Computed values

- GaB2As2Sb (space group I-4m2): DFT (LDA) (remark: without LO-TO splitting) highest phonon wavenumber at q = 0 (without LO–TO splitting) 628 cm^-1
- Ge3InGaTe6 (space group R3m), same cell size and shape as Ge3BiGaTe6: rVV10 near-Fermi-level density of states (DOS, window half-width ≈ 0.4 eV) 0.345 states/eV per atom
- Ba2MgS2Br2 (space group I4/mmm): DFT-HSE06 computed direct gap E_g,dir 3.834 eV
- MoSiGe (space group P3212): PET-OMat-S+D3(BJ) (machine-learned potential) (remark: without LO-TO splitting) highest phonon wavenumber at q = 0 (without LO–TO splitting) 367 cm^-1
- ordered Ta0.5Nb2.5Si (space group P-4m2): DFT-HSE06 volume 16 A^3/atom
- V6PtAl (space group Pm-3): DFT-HSE06 B_0 219 GPa
- Mg2HfZn6 (space group P6/mmm): SevenNet-l3i5 (machine-learned potential) volume 17 A^3/atom
- K2CdBr3Cl (space group Cm): DFT-HSE06 density ρ 3.405 g/cm^3, average nearest-neighbour interatomic distance 2.877 angstrom, cell length a 14.58 angstrom, unit-cell edge length b 4.228 angstrom, c lattice constant 8.539 angstrom, interaxial angle β in the conventional cell 120.3 °
- CeIrSi3 (space group I4mm), same cell size and shape as LuIrSi3: DFT-PBEsol softest optical mode frequency at q = 0 (negative if unstable) 111.1 cm^-1
- In5As4Sb (space group I-4): DFT-r2SCAN cell length a 9.795 angstrom, c lattice constant 6.199 angstrom, density ρ 5.559 g/cm^3, average nearest-neighbour interatomic distance 2.664 angstrom, shortest Sb–X distance (X in the first shell) 2.809 angstrom, largest Sb–ligand distance in the first coordination shell 2.809 angstrom
- ZrAuIn2 (space group P4/mmm): DFT (LDA) (remark: without LO-TO splitting) highest phonon wavenumber at q = 0 (without LO–TO splitting) 207 cm^-1
- Y2AgGa (space group P4/mmm): DFT-r2SCAN formation energy from the elements -0.5 eV/atom
- AgAlSe2O8 (space group C2/m): DFT-PBEsol formation energy from the elements -1.1 eV/atom
- PtNi2Si4 (space group R-3m), under an applied pressure of 3 GPa: BLYP near-Fermi-level density of states (DOS, window half-width ≈ 0.2 eV) 0.297 states/eV per atom
- BaWS4 (space group I41/a): DFT-HSE06 computed direct gap E_g,dir 2.407 eV
- Zr2Cr3Ir (space group R-3m): DFT-HSE06 softest optical mode frequency at q = 0 (negative if unstable) 128.9 cm^-1